DFT results

the gas-phase ion-pair formation e⁻ + ZrHF3 → ZrHF2⁺ + F⁻ + e⁻ / ωB97M-V//ωB97X-D3(BJ) (remark: not checked against measurements) / thermodynamic threshold (T = 0 K): 11.18 eV
vacant O site in amorphous In–Ga oxide (In:Ga = 3:1), avg. of 5 O sites, NN = 4 In / DFT-HSE06 (remark: a learned potential made the glass; not checked against measurements; the RPA puts such levels lower in energy; leaves out sites that trap nothing; some of its traps are shallow in r2SCAN, and may ionise in a larger cell) / (0/2+) charge transition level below the CBM: -0.26 eV / E_CBM − E(+2/0) with both charge states at the same site: -0.19 eV
Ni3Al (Pm-3m), V_Ni–C complex, C coordinated by 5 Ni / DFT-r2SCAN (remark: run without spin, though r2SCAN would give the crystal moments; rough, from a coarse k-mesh) / Ω_rel: 3.2 Å^3
HCHO* dissociation to HCO* + H* at the (0001) surface of ruthenium / r2SCAN+rVV10//rev-vdW-DF2 (remark: the same calculation in rev-vdW-DF2 missed its lab check) / energy barrier for the surface reaction from the adsorbed initial state: 0.10 eV / transition-state energy referenced to the vapor-phase reactant: -1.51 eV
HfO2 (amorphous, 6.7 surface OH per nm²), C atom (bonded to H and 2 N; C-N 1.33 to 1.35 Å) of intact adsorbed 1,2,4-triazole, adsorbed at an areal density of 0.84/nm² / HSE06 ΔSCF on r2SCAN+rVV10 geometries (remark: its lab check passed, but had no case like this; one small patch, and a learned potential made the glass; less sure, as electrons probably drifted into a level that the hole pulls down) / C 1s XPS binding energy referred to the vacuum level of the surface before adsorption and calibrated to a single measured peak: 291.41 eV
amorphous InGaZnO4 generated with a cooling rate of 3 K/ps, O atom (bonded to 1 In, 1 Ga and 1 Zn; 2.86 Å from the defect) at an O vacancy holding one H (charge +1; as H on metal; the missing O was bonded to 2 Ga and 1 Zn; nearest metals Ga at 1.7 Å, Zn at 1.8 Å, Ga at 2.1 Å, Zn at 3.6 Å and In at 3.6 Å) / HSE06 on r2SCAN geometries (remark: such values missed their lab check; a learned potential made the glass; includes a lasting rearrangement of the glass) / ¹⁷O quadrupolar coupling constant C_Q: 5.49 MHz
Li4Ba3Sb4 (Immm), r2SCAN-relaxed structure, a < b < c / LAK + Boltzmann transport with a constant mean free path (remark: the same calculation in r2SCAN missed its lab check; without dispersion, so weakly bound layers or chains may lie too far apart; its Fermi surface is small, so slight doping could change this greatly; it has a gap, or nearly one, in some functional, so may be no metal; so anisotropic that a polycrystal's value can lie far from the mean; numerically unsure, as it hardly conducts in one direction) / n_H(295 K) from the magnitude of the mean Hall coefficient: 0.00331 ×10²² cm⁻³
polar orthorhombic ZrO2 (space group Pca2_1) with 3.12% of the cations replaced by Gd and 3.12% by Ta, 0 GPa, Zr30GdTaO64 quasirandom supercell, single configuration, single domain, 1-axis on the long axis, 3-axis on the polarization vector as defined from cubic fluorite / DFT-PBEsol (remark: not checked against measurements) / piezoelectric tensor component e33: -1.61 C m⁻² / piezoelectric tensor component e31: -1.68 C m⁻² / piezoelectric tensor component e32: -1.80 C m⁻² / piezoelectric tensor component e15: -0.26 C m⁻² / piezoelectric tensor component e24: 0.80 C m⁻²
amorphous In-Ga-Zn oxide (In:Ga:Zn = 5:1:6), O atom (bonded to 3 In and 1 Ga; 3.86 Å from the defect) at an O vacancy (charge +2; the missing O was bonded to 2 In and 2 Zn; nearest metals In at 2.5 Å, Zn at 2.6 Å, Zn at 2.6 Å, Zn at 2.6 Å and In at 2.7 Å) / LAK on r2SCAN geometries (remark: such values missed their lab check; a learned potential made the glass; the sign means little, as η is near 1) / ¹⁷O quadrupolar coupling constant C_Q: -1.91 MHz
(Mg, Hf) co-doped layered hexagonal AlN with 12.5% Mg and 12.5% Hf on the cation sites, layers held flat, stress-free, Al36Mg6Hf6N48 SQS supercell, one configuration / r2SCAN+rVV10 / volume per cation: 21.02 Å^3 / ratio of lattice constants c/a: 1.259
TaN (P-6m2), unsupported Ø 0.73 nm nanowire with [10-10] axial orientation, made, 20-atom Ta10N10 repeat unit, axial transport at 300 K / PBEsol on rescaled r2SCAN geometries (remark: not checked against measurements; gapped, so only thermal carriers conduct and the value is very unsure) / ballistic conductance: 0.446 G₀ / ballistic electrical conductance divided by cross-section area: 0.0824 ×10¹⁵ S/m² / Sharvin conductance per unit area relative to the bulk value: 1.78 / conductivity relative to bulk at the same constant relaxation time: 0.523 / majority-spin ballistic conductance fraction G_maj/(G_maj + G_min): 52 %
clean Si(001)-2×1 with a lateral cell of four dimers, reaction SiH2Cl2(g) → SiH2Cl* + Cl* (dissociative adsorption; the two halves go to facing atoms of two dimer rows) at whichever two nearby dimer atoms give the lowest path (bare Si and bare Si), periodic surface cell, 1.18 nm² / HSE06-D3(BJ)//r2SCAN+rVV10 (remark: not checked against measurements; a state with two lone dangling bonds may have a lower, spin-polarized form; its electronic state is in doubt) / reaction energy with the separated reactants as the zero of energy, to the product: -2.19 eV
transition state for the gas-phase ligand-exchange reaction SiF4 + BH3 → SiHF3 + BH2F, singlet pathway / ωB97X-D3(BJ) / r(Si–F) for the bond being broken: 1.78 Å / Mayer bond order for the Si-F bond being cleaved: 0.67 / r(B–H) for the bond being broken: 1.29 Å / Mayer bond order for the B-H bond being cleaved: 0.54 / d(Si–H) of the forming bond: 1.67 Å / Mayer bond order of the incipient Si···H bond: 0.44
ZrRhSn (P-62c), structure optimized with r2SCAN / LAK / ballistic-limit conductance per cross-sectional area, current crossing the (0001) plane: 0.360 ×10¹⁵ S/m² / ballistic-limit conductance per cross-sectional area, current crossing the (10-10) plane: 0.111 ×10¹⁵ S/m² / ballistic-limit conductance per cross-sectional area, current crossing the (11-20) plane: 0.114 ×10¹⁵ S/m² / ballistic-limit conductance per cross-sectional area, current crossing the (10-11) plane: 0.248 ×10¹⁵ S/m²
CH3C(C)CH* → CH3CC* + CH* on Al/Sc-terminated Al3Sc(111) / RPBE//rev-vdW-DF2 / energy barrier for the surface reaction from the adsorbed initial state: 1.27 eV
amorphous In-Ga-Zn oxide (In:Ga:Zn = 4:2:3), O atom (bonded to 2 In and 2 Zn; 2.54 Å from the defect) at an O vacancy holding one H (charge -1; as H on metal; the missing O was bonded to 1 In, 1 Ga and 1 Zn; nearest metals Ga at 1.4 Å, In at 1.8 Å, Zn at 2.2 Å, In at 3.2 Å and Zn at 3.3 Å) / DFT-r2SCAN (remark: not checked against measurements; a learned potential made the glass; it may ionize in a larger cell; metals trap two of the electrons, and in HSE06 such forms are almost never as stable as charge +1; without the cell's charged background, about 0.2 eV higher per unit of positive charge; with the core hole its sign may differ) / initial-state O 1s core-level binding energy shift relative to the O average in the defect-free film: -0.06 eV / initial-state ΔBE(O 1s) vs. the same atom without the defect: -0.11 eV
reactant complex of the gas-phase oxidative addition Ir(acac)(CO) + SiH2Cl2 → Ir(SiH2Cl)(acac)Cl(CO), singlet; acac: acetylacetonate / ωB97X-D3(BJ) / Si–Cl distance (bond broken in the reaction): 2.11 Å / Mayer bond order of the Si–Cl bond broken in the reaction: 0.96 / Ir–Si distance (bond formed in the reaction): 3.44 Å / iridium-silicon bond order from Mayer analysis for the bond that the reaction forms: 0.00 / Ir–Cl distance (bond formed in the reaction): 2.35 Å / iridium-chlorine bond order from Mayer analysis for the bond that the reaction forms: 0.48
Cu(111) (clean) vs. a-HfO2 (6.7 OH nm⁻²), initial uptake of methoxo(methyl)bis(methylcyclopentadienyl)hafnium after the inhibitor pyridine (100 Pa; a full layer wherever it stays), at 10 Pa precursor / transition-state theory on optB88-vdW//r2SCAN+rVV10 (no better than guessing on published processes) (remark: r2SCAN+rVV10 missed its lab check on sticking probabilities; first steps on ideal surfaces, not a film's selectivity; one patch of a glass that a learned potential made; the limits are for a further step that takes 1 s or no time; this approach missed its lab check on selectivity; uptake on Cu(111) may be too low; uptake on HfO2 may be too low) / lower limit of log10 of the uptake-rate ratio Cu(111)/HfO2 at 150 °C: -10.3 / lower limit of log10 of the uptake-rate ratio Cu(111)/HfO2 at 250 °C: -9.7 / lower limit of log10 of the uptake-rate ratio Cu(111)/HfO2 at 350 °C: -6.5 / upper limit of log10 of the uptake rate on Cu(111) over that on HfO2 at 150 °C: -1.0 / upper limit of log10 of the uptake rate on Cu(111) over that on HfO2 at 250 °C: -0.9 / upper limit of log10 of the uptake rate on Cu(111) over that on HfO2 at 350 °C: -0.9
B-Ta2O5 (C2/c), Gd on Ta's site / DD-RSH-CAM (remark: a further charge may be stable) / upper limit of the stable charge-state range: 0.00 e / lowest stable defect charge state: -2 e
gaseous SiH2F, name: fluorosilyl radical / ωB97M-V//ωB97X-D3(BJ) / adiabatic ionization potential: 7.95 eV / adiabatic electron affinity: 1.55 eV
gas-phase dissociative electron attachment e⁻ + TeCl(NHMe) → Te(NHMe) + Cl⁻ / r2SCAN-D4//ωB97X-D3(BJ) (remark: not checked against measurements) / thermodynamic threshold (T = 0 K): -0.81 eV
gaseous ZrCpCl, name: chloro(cyclopentadienyl)zirconium / binary-encounter-Bethe (BEB) theory on Hartree-Fock orbitals with an ωB97M-V threshold (remark: not checked against measurements; Hartree-Fock's electronic state may differ from DFT's) / Maxwellian electron-impact ionization rate coefficient at T_e = 2 eV: 1.6e-15 m³/s / Maxwellian electron-impact ionization rate coefficient at T_e = 3 eV: 7.9e-15 m³/s / Maxwellian electron-impact ionization rate coefficient at T_e = 5 eV: 3.7e-14 m³/s / Maxwellian electron-impact ionization rate coefficient at T_e = 10 eV: 1.5e-13 m³/s
GaN (wurtzite), Er content 33.3% of cation sites, unstressed single-domain crystal, disorder represented by a single Ga32Er16N48 quasirandom cell / DFT-r2SCAN (remark: the same calculation in r2SCAN+rVV10 missed its lab check) / d33 piezoelectric coefficient: 14.3 pm/V / d31 piezoelectric coefficient: -6.1 pm/V / d15 piezoelectric coefficient: -4.6 pm/V / piezoelectric strain coefficient d33,f of a laterally clamped film, along c: 7.82 pm/V
gas-phase dissociation MoCpH(CO) → MoH(CO) + Cp / PBE0-D3(BJ)//ωB97X-D3(BJ) (remark: not checked against measurements) / energy required to break the bond at T = 0 K: 3.90 eV
Al(CH3)3(ads) → Al(CH3)2(ads) + CH3(ads) on Al3Ta(110) with Al termination / rev-vdW-DF2 (remark: this method missed its lab check; the saddle is mainly another motion than the bond's breaking) / energy barrier for the surface reaction from the adsorbed initial state: 0.31 eV / transition-state energy referenced to the vapor-phase reactant: -0.87 eV
a-SiO2 with an OH site density of 4.1 sites/nm², reaction O-H* + Ru(dmbd)(CO)3 → O-Ru(CO)3(dmbd·H)* (Ru(dmbd)(CO)3 = tricarbonyl(2,3-dimethylbutadiene)ruthenium) at a full inhibitor layer of acetic acid (bound by AcOH + OH* → C2H3O2* + H2O; 3.4 per nm²), less one molecule per cell,, simulation cell cross-section 1.45 nm² / rev-vdW-DF2//r2SCAN+rVV10 (remark: not checked against measurements; one patch of a glass that a learned potential made; the slab has a lower form) / ΔE_TS (vs. separated reactants): 0.70 eV / barrier height measured from the adsorbed state: 1.35 eV / adsorbed-product state energy with respect to the isolated reactants: -0.26 eV
P21/c HfO2 with 12.5% of the cations replaced by Al, charge-balanced by O vacancies at 3.12% site concentration, epitaxially strained to the (001) plane of the polar phase at -2% biaxial strain, in its own lowest-energy orientation, single Hf28Al4O62 SQS / r2SCAN+rVV10 / volumetric mass density: 9.721 g/cm^3 / effective phonon frequency of the polar modes: 352 cm⁻¹
the aqueous cleavage of the Ge-H bond of GeH3-H by HF2⁻, 3 further explicit waters, etchant at 1 mol/L, direct path with no adduct / PBE0-D3(BJ)/SMD//B3LYP-D4 (remark: this method missed its lab check; ωB97M-V's barriers for Ge and SiGe are far above those from measured etch rates) / Gibbs free energy barrier at 25 °C (largest rise from the reactants or any preceding minimum): 124.8 kJ mol⁻¹ / log10 of the Eyring rate constant per bond (s⁻¹) at 25 °C and 1 M etchant: -9.1
otherwise hydrogen-terminated Ge(110) surface, band of the Ge-H stretch of GeH bonded to three Ge (one mode per cell) at the reacting site before the step GeH4(g) → GeH3* + H* (at two bonded surface atoms (bare Ge and bare Ge)), supercell cross-section 1.4 nm² / DFT-PBEsol / harmonic vibrational frequency: 1958 cm⁻¹
interstitial O in a stack with an a-Al2O3 dielectric and Mo(110) top and bottom electrodes, embedded 3.3 Å in the electrode at interface 1, 8.9×10¹³ cm⁻² / DFT-PBEsol (remark: one site in one model; not checked against measurements) / E^f at E_F of the metal electrode, vs. O2 molecules: -0.79 eV
amorphous Si3N4 with 4.3 NH2 and 4.3 NH per nm², (cyclopentadienyl)tris(dimethylamido)hafnium adsorbed on a full inhibitor layer of benzotriazole (bound by benzotriazole + NH2* → C6H4N3* + NH3; 3.4 per nm²), less one molecule per cell,, 1.16 nm² cell / HSE06-D3(BJ)//r2SCAN+rVV10 (remark: not checked against measurements; one patch of a glass that a learned potential made; the slab has a lower form) / molecular adsorption energy (negative if bound): -1.01 eV
gas-phase dissociation BH3(NMe3) → BH3 + NMe3 / CCSD(T)//ωB97X-D3(BJ) (remark: not checked against measurements) / energy required to break the bond at T = 0 K: 1.58 eV